Calculations on the etch step (*Ge)(*Si)(*SiF)GeF + H(g) → (*Si)(*SiF)GeHF + *Ge• (H• breaking the Ge-Ge back bond) on (2×1) Si₀.₅Ge₀.₅(100) with one fluorine atom chemisorbed on each atom of the surface dimers (at a site with one Ge that starts bonded to F at 1.75, Si at 2.40, Si at 2.47 and Ge at 2.43 Å, whose 2.43 Å bond breaks, 1.22 nm² cell) with r2SCAN+rVV10 (remark: its k-points omit Γ, so the gap may be too wide; one random arrangement of the alloy) yield a highest occupied level of the slab (before the step, relative to vacuum) of -7.05 eV and a lowest unoccupied level of the slab (before the step, relative to vacuum) of -5.64 eV.
Calculations on an In atom (bonded to 5 O; 3.46 Å from the defect) at an O vacancy with one H 2.1 Å away (charge -1; as H on metal; the missing O was bonded to 3 In; the metals nearest to the vacant site are In at 1.6 Å, In at 1.8 Å, In at 2.1 Å, In at 3.6 Å and In at 3.8 Å) in amorphous-phase In₂O₃ with r2SCAN (remark: not checked against measurements; a learned potential made the glass; it may ionize in a larger cell; metals trap two of the electrons, and in HSE06 such forms are almost never as stable as charge +1; without the cell's charged background, about 0.2 eV higher per unit of positive charge; with the core hole its sign may differ) yield an initial-state In 1s binding-energy shift (relative to its element's mean in the defect-free film) of 0.11 eV and an initial-state In 1s binding-energy shift (relative to the same atom without the defect) of 0.05 eV.
Calculations on Ru on La's site in rhombohedral LaAlO3 (R-3c) with r2SCAN yield a distance from the Ru atom to its nearest neighbour, O (charge +1) of 1.95 Å, a displacement of the Ru atom from the lattice site (charge +1) of 0.92 Å, a distance from the Ru atom to its nearest neighbour, O (charge 0) of 1.98 Å, a displacement of the Ru atom from the lattice site (charge 0) of 0.91 Å, a distance from the Ru atom to its nearest neighbour, O (charge -1) of 2.02 Å and a displacement of the Ru atom from the lattice site (charge -1) of 0.95 Å.
Calculations on the reaction Ta(N(CH3)2)2* → Ta(N(CH3)2)* + N(CH3)2* on Al-terminated Al3Ta(110) precovered with 17.2 Al per nm² (supercell area of 1.4 nm²) with harmonic transition-state theory on optB88-vdW//rev-vdW-DF2 (remark: the same calculation in rev-vdW-DF2 missed its lab check on clean surfaces' barriers; a lower path, on which other bonds change too, may exist) yield a log10 of the forward rate constant in s⁻¹ (200 °C) of 4.3, a log10 of the forward rate constant in s⁻¹ (300 °C) of 5.8 and a log10 of the forward rate constant in s⁻¹ (400 °C) of 6.9.
With optB88-vdW//rev-vdW-DF2, we obtain for the reaction (CH3)2NNH2* → CH3N(CH2)NH2* + H* on Ru(0001) precovered with 1.3 dmpd per nm² (1.59 nm² cell, dmpd: 2,4-dimethylpentadienyl) (remark: the same calculation in rev-vdW-DF2 missed its lab check on clean surfaces' barriers; the clean surface's cell may differ in width) an energy of the transition state less that on the clean surface, both relative to the gas of 0.33 eV.
With r2SCAN+rVV10, we obtain for the band of the antisymmetric deformation of CH3 bonded to N (mixed with the umbrella of CH3 bonded to N; the lower in wavenumber of 2 such; 2 modes per cell) at the reacting site after the step SiMe3(NMe2) → SiMe3* + NMe2* on bare GaN(101̄0) surface (1.0 nm² surface cell) (remark: the product may have lower forms) a harmonic wavenumber (intensity-weighted mean) of 1431 cm-1 and a harmonic wavenumber with D in place of H of 1038 cm-1.
Calculations on a surface Mo atom (bonded to 10 Mo, and to Zn of the adsorbate; level with the adsorbate-free surface's top heavy atom; one of 3 alike) beside reacted ZnMe2 (split into CH3Zn (on Mo) and CH3 (on Mo)) on bare Mo(110) (coverage 0.89 per nm²) with r2SCAN ΔSCF on r2SCAN+rVV10 geometries (remark: its lab check passed, but had no case like this; other products may be lower) yield a core-level Mo 3d5/2 binding energy (from the Fermi level, calibrated to one measured line) of 227.63 eV, a core-level Mo 3d5/2 binding-energy shift (relative to the substrate's own line) of -0.26 eV, an initial-state part of the Mo 3d5/2 shift (relative to the substrate's own line) of -0.16 eV and a final-state (screening) part of the Mo 3d5/2 shift (relative to the substrate's own line) of -0.10 eV.
Calculations on the S_{C}–N_{C} complex in C (Fd3̄m) (charge 0, spin 1/2, about Cs symmetry, nucleus: C with 3 C at 1.49 to 1.53 Å and 1 S at 1.77 Å, 1.77 Å from the atom with the most spin) with r2SCAN on HSE06 geometries (remark: this charge is never the stable one) yield a net spin on the atom (in its Voronoi cell) of 0.104 electrons.